1. NbAl3 (Pm-3m): MACE-MPA-0 (machine-learned potential) volume per atom 15.9 A^3/atom